DFT results

Within BLYP, orthorhombic Li2MgBr3Cl (#38) is found to have a relative permittivity εr (electronic contribution, averaged over directions) of 3.143 and a directionally averaged long-wavelength refractive index of 1.773. rhombohedral ordered Ga1.5In0.5S3 (#146) was studied in GGA-PBEsol (remark: doubtful), where its relative permittivity εr (electronic contribution, averaged over directions) equals 10.74 and its directionally averaged long-wavelength refractive index equals 3.277. When unstrained Nb2O5 (B, C2/c) is measured, the refractive index is 2.64 (at 632.8 nm). Within r2SCAN+D3(BJ)-ATM, R-Nb2O5 (-3% uniaxial strain along [001]) is found to have a relative permittivity εr (electronic contribution, averaged over directions) of 5.132 and a directionally averaged long-wavelength refractive index of 2.265. When KNbO3 (Amm2) is measured, the electronic permittivity is 4.5 (single crystal, at 1060 nm, square of refractive index at 1.06 um) and the refractive index is 2.2 (single crystal, at 633 nm). When KNbO3 (orthorhombic, Amm2) is measured, the size of the birefringence is 0.1323 (single crystal, at 1064 nm). rhombohedral potassium niobium oxide (KNbO3) (#148) was studied in LDA, where its relative permittivity εr (electronic contribution, averaged over directions) equals 3.847, its directionally averaged long-wavelength refractive index equals 1.962 and its linear birefringence (e-ray index minus o-ray index) equals -0.351. orthorhombic Cs2H4AsP (#44) was studied in r²SCAN, where its relative permittivity εr (electronic contribution, averaged over directions) equals 3.614 and its directionally averaged long-wavelength refractive index equals 1.901. rhombohedral scandium cadmium bismuth oxide (ScCd2BiO6) (#146) was studied in LDA (remark: doubtful), where its relative permittivity εr (electronic contribution, averaged over directions) equals 5.760 and its directionally averaged long-wavelength refractive index equals 2.400. Within GGA-PBEsol, rhombohedral indium gallium phosphide (In2Ga5P7) (#160) (remark: doubtful) is found to have a relative permittivity εr (electronic contribution, averaged over directions) of 10.99 and a directionally averaged long-wavelength refractive index of 3.315. monoclinic ordered In0.75Ga0.25Te0.25S0.75 (#6) was studied in GGA-PBEsol (remark: doubtful), where its relative permittivity εr (electronic contribution, averaged over directions) equals 12.82 and its directionally averaged long-wavelength refractive index equals 3.581.